First-principles data

At the HSE06 on r2SCAN geometries level, an O vacancy (charge +1; the missing O was bonded to 2 In, 1 Ga and 1 Zn; nearest metals Ga at 1.9 Å, Zn at 2.0 Å, In at 2.2 Å, In at 2.3 Å and In at 3.7 Å) in melt-quenched amorphous InGaZnO4 (quench rate 270 K/ps) (remark: not checked against measurements; a learned potential made the glass; it may ionize in a larger cell; this form is never the stable one in HSE06) shows an overall ESR hyperfine broadening from In, Ga and H nuclei (standard deviation σ) of 196.6 mT, a standard deviation of the full EPR spectrum due to In, Ga and H hyperfine splittings excluding the largest-contributing nucleus of 97.7 mT and a spin participation number divided by the number of atoms in the cell (N ≈ 170) of 0.116.

According to DD-r2SCAN, the B interstitial in α-quartz SiO2 [P3221, #154] (energetically preferred configuration in each charge state) (remark: a doubtful state; not checked against measurements) has a defect relaxation volume in charge state +3 at E_F = E_VBM of -9.4 Å3, a relaxation volume for q = +3, E_F at the CBM of 52.6 Å3, a dΔE_f/dε for (001) in-plane biaxial strain (positive in tension), q = +3, ε_F = 0 at the VBM of 46 meV/%, a lowest slope of formation energy vs. tensile strain among defect orientations, uniaxial stress along [100], charge +3, Fermi level at the valence band maximum of 16 meV/% and a max ∂E_form/∂ε for [100] uniaxial stress, tension positive, maximum taken over orientations, charge state q = +3, ε_F = VBM of 22 meV/%.

At the r2SCAN+rVV10 level, the etch step PF3(g) → F (on 1 Si) + PF2 (on 1 Si) (PF3 breaking its P-F bond) on clean Si(100)-p(2×2) with asymmetric dimers (cell area 1.18 nm²) shows a change in zero-point energy from the adsorbed reactant to the transition state of -0.05 eV, a ZPE correction to the transition-state energy relative to the separated reactants of 0.01 eV, a zero-point energy term in the adsorption energy of the pre-reaction complex of 0.06 eV and a zero-point vibrational energy (ZPVE) contribution to the reaction energy from isolated reactants to product of 0.02 eV.

According to RPBE//rev-vdW-DF2, the elementary step SiI2CH3* + * → CH3* + SiI2* on Cu(111) (remark: not checked against measurements) has a reaction energy E_rxn, non-interacting separate adsorbates of 0.07 eV.

At the HSE06 ΔSCF on r2SCAN+rVV10 geometries level, a C atom (bonded to 3 H and O) of intact adsorbed MeOH on clean (-111) face of HfO2 in the monoclinic phase (surface coverage 0.76 nm⁻²) (remark: not checked against measurements) shows a C 1s XPS chemical shift from C bound to 3 H and one O in gaseous methanol of -0.66 eV.

According to PBEsol, the Σ77 (645)[11-2] symmetric tilt grain boundary in bcc W (remark: not checked against measurements) has a W_sep of 5.34 J m⁻².

According to rev-vdW-DF2, the reaction CCCHCC* → CCHCC* + C* on Ru(10-11) (remark: not checked against measurements) has a reaction energy E_rxn, non-interacting separate adsorbates of -0.69 eV.

At the r2SCAN+rVV10 level, Y-doped layered hexagonal GaN (33.3% of cation sites, layers held flat) (lattice-matched in plane to wurtzite (0001), biaxially strained by 0%, one SQS supercell (Ga32Y16N48)) shows an effective number of nearest neighbors of Ga of 3.2, an average bond distance of Ga to its bonded neighbors of 1.895 angstrom, an effective number of nearest neighbors of Y of 4.1, an average bond distance of Y to its bonded neighbors of 2.208 angstrom, an effective number of nearest neighbors of N of 2.9 and an average bond distance of N to its bonded neighbors of 1.941 angstrom.

At the ωB97M-V//ωB97X-D3(BJ) level, the reaction W(CO)4(g) + e⁻ → W(CO)3(g) + CO⁺(g) + 2e⁻ (remark: not checked against measurements) shows an E_th (thermochemical, 0 K) of 16.02 eV.

At the ωB97M-V//ωB97X-D3(BJ) level, the gas-phase dissociative ionization e⁻ + Hf(SMe)4 → Hf(SMe)3 + SMe⁺ + 2 e⁻ (remark: not checked against measurements) shows an E_th (thermochemical, 0 K) of 13.20 eV.

At the ωB97M-V/SMD//B3LYP-D4 level, the fourth transition state in the aqueous cleavage of the Si-N bond of Si(NH2)(OH)2-NHSiH3 (a cluster model of silicon nitride) by OH⁻ (3 further explicit waters, etchant at 1 mol/L, associative path; at this point: H transfer) shows a Si-N Wiberg bond order (bond to the leaving group) of 0.47, an IAO atomic charge at the Si centre of 1.79 e and a leaving N atom charge (IAO) of -1.04 e.

At the r2SCAN ΔSCF on r2SCAN+rVV10 geometries level, a surface O atom (bonded to 3 Mo, and to Ti of the adsorbate; 0.1 Å above the adsorbate-free surface's top heavy atom; one of 2 alike) beside intact adsorbed TiCl4 on Mo(110)-(2×1) with 0.5 ML of O in threefold hollow sites (surface coverage 0.89 nm⁻²) (remark: its lab check passed, but had no case like this; partly dissociated, with a bond stretched by over 18%; at best metastable, as a reacted form is lower) shows an O 1s core-level binding energy relative to E_F (calibrated against one experimental peak) of 530.64 eV.

According to r2SCAN, the 14 Zn atoms in amorphous In-Ga-Zn oxide (In:Ga:Zn = 3:1:1) (defect-free, quenched sample 2) (remark: such values missed their lab check; a learned potential made the glass) has a mean absolute ⁶⁷Zn quadrupolar coupling constant C_Q over all sites of 19.9 MHz, a site-averaged magnitude of the ⁶⁷Zn NMR quadrupolar coupling C_Q (9 sites with 4 O in the first coordination shell) of 19.9 MHz and a site-averaged magnitude of the ⁶⁷Zn NMR quadrupolar coupling C_Q (5 sites with 5 O in the first coordination shell) of 19.8 MHz.